Calculated properties

crystal	case	functional	distance from the Co solute to the nearest Rh atom [angstrom]	Bader charge of the Co solute [e]	on-site moment of the Co solute by Hirshfeld population analysis [Bohr magnetons]	Voronoi volume of the Co solute [Å3]
Co at the Σ5 (210)[001] symmetric tilt grain boundary in fcc Rh	most stable site, one solute atom per 0.81 nm²	r2SCAN meta-GGA	2.33	0.45	2.14	13.7